4H-niobium diselenide (space group P-6m2), Nb-site Hf (site 3 of 3), 1 in 12 by r2SCAN meta-GGA → DOS near E<sub>F</sub> (about ±0.4 eV) 0.693 states/eV per atom
PtPd3Ga4 (space group R3) by r2SCAN meta-GGA → DOS near E<sub>F</sub> (about ±0.4 eV) 0.249 states/eV per atom
Al1 Co1 Ga1 In1 Ir2 Ti3 (space group Pm) by GGA-PBEsol → DOS near E<sub>F</sub> (about ±0.4 eV) 0.610 states/eV per atom, degree of spin polarisation around E<sub>F</sub> 2.89 %, largest local spin magnetic moment μ<sub>spin</sub> 0.288 μ_B, enthalpy of mixing ΔH<sub>mix</sub> from the Amm2 end members Ti<sub>3</sub>Ir<sub>2</sub>CoGa<sub>2</sub>Al and Ti<sub>3</sub>Ir<sub>2</sub>CoIn<sub>2</sub>Al 0.301 meV/atom
Co4Pd3Ni3 (space group Cm), Fe substituting for Ni (next to 5 Co, 4 Ni and 3 Pd), 1 in 9 by r²SCAN+rVV10 → DOS near E<sub>F</sub> (about ±0.4 eV) 0.925 states/eV per atom, degree of spin polarisation around E<sub>F</sub> -71.30 %, total spin magnetic moment of the cell 35.21 μ_B, largest local spin magnetic moment μ<sub>spin</sub> 3.218 μ_B
C1 S1 V2 (space group R-3m), S-site P, 1 in 7 by r²SCAN+SOC → DOS near E<sub>F</sub> (about ±0.4 eV) 0.640 states/eV per atom
Au1 La1 Si1 (space group P6<sub>3</sub>mc), neutral Au on the Si site, 24-atom cell by HSE06 hybrid DFT → DOS near E<sub>F</sub> (about ±0.4 eV) 0.421 states/eV per atom
Se1 Zr1 (space group P6<sub>3</sub>/mmc) by GGA-PBEsol → DOS near E<sub>F</sub> (about ±0.4 eV) 0.368 states/eV per atom
F5 Pd1 Tl2 (space group P4/mmm), neutral Pd interstitial, 32-atom cell by r2SCAN meta-GGA → DOS near E<sub>F</sub> (about ±0.4 eV) 0.204 states/eV per atom
HfZr2Pd (space group P4/mmm), neutral Pd-on-Zr antisite, 32-atom cell by GGA-PBEsol → DOS near E<sub>F</sub> (about ±0.4 eV) 0.882 states/eV per atom
O1 Pb2 Zr6 (space group P4/mnc) by r2SCAN meta-GGA → DOS near E<sub>F</sub> (about ±0.4 eV) 0.650 states/eV per atom
NiAs-type scandium monotelluride (space group P6<sub>3</sub>/mmc) by WC → DOS near E<sub>F</sub> (about ±0.4 eV) 0.809 states/eV per atom
MgHf2C (space group P63/mmc), neutral Hf vacancy, 32-atom cell by HSE06 hybrid DFT → DOS near E<sub>F</sub> (about ±0.4 eV) 0.483 states/eV per atom
Mo3 Se8 Ta1 (space group Pm), Mo-site Bi (site 3 of 3), 1 in 6 by DFT-LDA → DOS near E<sub>F</sub> (about ±0.4 eV) 0.404 states/eV per atom
Ca3Cu2O4Br2 (space group I4/mmm) by DFT-LDA → DOS near E<sub>F</sub> (about ±0.4 eV) 0.150 states/eV per atom
V3C2 (space group P4/mbm) by r²SCAN-L → DOS near E<sub>F</sub> (about ±0.4 eV) 0.520 states/eV per atom
La4 Ni1 Pt3 (space group Pmm2), Ni-site Pd, 1 in 4 by GGA-PBEsol → DOS near E<sub>F</sub> (about ±0.4 eV) 0.732 states/eV per atom
TiNi2 (space group P63/mmc) by r2SCAN meta-GGA → DOS near E<sub>F</sub> (about ±0.4 eV) 1.278 states/eV per atom
C1 Sc3 Si1 (space group Pm-3m) by optB88-vdW → DOS near E<sub>F</sub> (about ±0.4 eV) 0.447 states/eV per atom
hafnium disilicide (space group C2/c), Si-site Nb (next to 4 Hf and 4 Si), 1 in 20 by r2SCAN meta-GGA → DOS near E<sub>F</sub> (about ±0.4 eV) 0.324 states/eV per atom
Au1 Cu6 Ga1 (space group P-6m2), neutral missing Cu atom (site 1 of 2), 24-atom cell by r2SCAN meta-GGA → DOS near E<sub>F</sub> (about ±0.4 eV) 0.281 states/eV per atom
Mg2AgGeTe4 (space group I-42m) by r2SCAN meta-GGA → DOS near E<sub>F</sub> (about ±0.4 eV) 0.306 states/eV per atom
Ag2 Ti3 (space group I4/mmm) by mBEEF → DOS near E<sub>F</sub> (about ±0.4 eV) 1.058 states/eV per atom
Ca3 Mg7 Zn2 (space group C2/m) by GGA-PBEsol → DOS near E<sub>F</sub> (about ±0.4 eV) 0.604 states/eV per atom
Ag1 Ba1 Ge2 Mg1 (space group I-4m2), Ge-site Sn, 1 in 10 by PBEsol+D3(BJ) → DOS near E<sub>F</sub> (about ±0.4 eV) 0.286 states/eV per atom
Ba1 Fe2 Ga5 (space group C2/m) by GGA-PBEsol → DOS near E<sub>F</sub> (about ±0.4 eV) 0.820 states/eV per atom, degree of spin polarisation around E<sub>F</sub> -31.41 %, largest local spin magnetic moment μ<sub>spin</sub> 1.096 μ_B
AlB2-type vanadium diboride, vanadium-site W, 1 in 8 by BEEF-vdW → DOS near E<sub>F</sub> (about ±0.4 eV) 0.417 states/eV per atom
Ca1 Ir1 P1 (space group P2<sub>1</sub>3), Ir-site Co, 1 in 8 by r2SCAN meta-GGA → DOS near E<sub>F</sub> (about ±0.4 eV) 0.252 states/eV per atom
distrontium cuprate (space group Immm), O-site H (next to 2 Cu), 6.67% H by HSE06 hybrid DFT → DOS near E<sub>F</sub> (about ±0.4 eV) 0.091 states/eV per atom
C6 Si4 Ta1 Ti1 (space group P3m1) by r2SCAN meta-GGA → DOS near E<sub>F</sub> (about ±0.4 eV) 0.167 states/eV per atom
O6 Rh2 W1 (space group P4<sub>2</sub>/mnm) by r2SCAN meta-GGA → DOS near E<sub>F</sub> (about ±0.4 eV) 0.213 states/eV per atom
CoPt7 (space group Fm-3m) by GGA-PBEsol → DOS near E<sub>F</sub> (about ±0.4 eV) 1.378 states/eV per atom, degree of spin polarisation around E<sub>F</sub> -29.04 %, arithmetic mean of the Voigt and Reuss shear moduli 91.87 GPa, Hill-averaged Young's modulus 248.3 GPa, C<sub>11</sub> 371.3 GPa, C<sub>12</sub> 231.9 GPa
Al1 C1 Ti3 (space group R-3m), Al-site Pd, 1 in 7 by r²SCAN+rVV10 → DOS near E<sub>F</sub> (about ±0.4 eV) 0.620 states/eV per atom